Cd on Rh's site in RhSi (Pnma) was studied in optB86b-vdW on r²SCAN geometries (remark: not checked against measurements), where its solution energy (against bulk Cd and bulk Rh) equals 2.67 eV. Within r²SCAN, Al(Pd) in hexagonal Pd2Si (P-62m, hexagonal) (lowest-energy inequivalent site, rich limits bounded by the elemental phases or spontaneous vacancy formation, competing compounds not considered) (remark: not checked against measurements) is found to have a solution energy (Pd-rich, Al from bulk Al) of 0.49 eV and a solution energy (Si-rich, Al from bulk Al) of -0.54 eV.